First-principles data

r2SCAN-D4//ωB97X-D3(BJ) predicts that the gas-phase ion-pair formation e⁻ + Co(MeCp)(CO) → Co(MeCp)⁻ + CO⁺ + e⁻ (remark: not checked against measurements) has a thermodynamic threshold (T = 0 K) of 15.52 eV. PBEsol on HSE06 geometries predicts that C on Si's site next to a vacancy of N in beta-Si3N4 (P63/m) (charge -2, spin 1/2, on the N site with 3 Si at a mean 1.74 Å, about C1 symmetry, nucleus: Si with 4 N at 1.72 to 1.73 Å, 2.59 Å from the atom with the most spin) has a Voronoi spin population of the atom of 0.022 electrons. PBEsol gives P at the Σ3 (111) symmetric tilt boundary about [1-10] in bcc W (solute coverage of 1.44 nm⁻²) (remark: the same calculation in r2SCAN missed its lab check) a most negative segregation energy among the sites, from the most stable site in bulk W (negative = attractive) of -2.50 eV. r2SCAN+rVV10//rev-vdW-DF2 gives the reaction CH3CH2I* → CH2CH2I* + H* on Mo(110) (remark: the same calculation in rev-vdW-DF2 missed its lab check; the path may rise further; only an estimate, as no saddle converged; further bonds break past the saddle; the top lies below the separated reactants or products) an ETS − EIS, with the adsorbed reactant as initial state of 0.03 eV and an ETS relative to the gas-phase reactant of -1.52 eV. ωB97X-D3(BJ) predicts that gaseous HfCl3(OAc)⁻ (doublet, anion of: (acetato)trichlorohafnium) has a shortest center-to-ligand Hf-Cl distance of 2.421 Å, a center-to-ligand d_max(Hf–Cl) of 2.444 Å, a shortest center-to-ligand Hf-O distance of 2.256 Å, a center-to-ligand d_max(Hf–O) of 2.278 Å, a smallest angle subtended at hafnium by two bonded chlorine atoms of 93 ° and a ∠(Cl–Hf–Cl)_max of 174 °. DD-r2SCAN predicts that La on Hf's site in HfZrO4 (Pc) (an ordered alloy, in its lowest form at each charge) (remark: not checked against measurements) has a trace of the relaxation volume tensor for q = -1, EF at the VBM of 14.7 Å³, a relaxation volume in charge state -1 with the Fermi level at the conduction band minimum of 12.5 Å³, a dE_f/dε_∥ ((001) biaxial strain, tension positive, charge state -1, EF = E_VBM) of -279 meV/% and a ∂E_form/∂ε for [100] uniaxial loading with free lateral relaxation, tensile strain positive, charge -1, Fermi energy at the VBM of -59 meV/%. a collision-limit estimate on CCSD(T)//PBE0-D3(BJ) gives the gas-phase reaction Te(OSiMe3)2 → Te(OSiMe3) + OSiMe3 (remark: not checked against measurements) an upper limit of log10 k∞ (k∞ in s⁻¹) at 200 °C of -13.1, an upper limit of log10 k∞ (k∞ in s⁻¹) at 300 °C of -7.3 and an upper limit of log10 k∞ (k∞ in s⁻¹) at 400 °C of -3.2. DD-PBE0 on HSE06 geometries gives a lanthanum–oxygen divacancy (Vac_La–Vac_O) in A-type lanthanum(III) oxide (charge -2, spin 1/2, on the O site with 4 La at a mean 2.39 Å, about Cs symmetry, nucleus: O with 4 La at 2.34 to 2.42 Å, 2.34 Å from the atom with the most spin, mean of 2 alike) a ¹⁷O A_iso of -3.33 MHz, a ¹⁷O anisotropic hfi parameter (A∥ − a)/2 of -1.57 MHz, a ¹⁷O nuclear quadrupole coupling e²Qq/h of -0.53 MHz and a Voronoi spin population of the atom of 0.058 electrons. HSE06 on r2SCAN geometries gives an extra Ir atom in amorphous Si3N4 (charge +1, mean over cells) (remark: not checked against measurements; a learned potential made the glass; the guest binds to a flaw of the glass in some cells; a lower path may be missing) an effective migration barrier over 10 Å, measured from the lowest site of 3.95 eV. HISS predicts that an O-vacancy complex with 2 N in place of 2 neighboring O, near the interface between amorphous SiO₂ and the amorphous InGaZnO₄ beneath it (0.8 Å from interface 1 on the amorphous InGaZnO₄ side) (remark: one site in one model; includes a wider rearrangement of the stack; an unsure charge correction; the same calculation in HSE06 missed its lab check) has an E(+4/0) − EV, with EV of amorphous InGaZnO₄ of 2.24 eV. PBEsol gives monoclinic (P21/c) ZrO2 with Cr on 12.5% of the cation sites and compensating vacancies on 3.12% of the O sites (stress-free, one quasi-random Zr28Cr4O62 cell) (remark: not checked against measurements) a ⟨ε∞⟩ of 5.55. transition-state theory on optB88-vdW//r2SCAN+rVV10 predicts that the reaction Hf(OtBu)4 → C16H35HfO4* + H* (by C-H scission; Hf(OtBu)4 = tetrakis(tert-butoxo)hafnium) at a full inhibitor layer of 3-hexyne (bound by hexyne → C6H9* + ½ H2; 2.7 per nm²), less one molecule per cell, on clean Cu(111) (1.48 nm² periodic slab, gas held at 10 Pa) (remark: not checked against measurements; assumes that the H is carried off; the inhibitors move aside, over an unknown barrier; with estimated vibrations) has a lg(r_net / s⁻¹) per site, competing pathways excluded, T = 150 °C of -11.4, a lg(r_net / s⁻¹) per site, competing pathways excluded, T = 250 °C of -10.3 and a lg(r_net / s⁻¹) per site, competing pathways excluded, T = 350 °C of -9.5.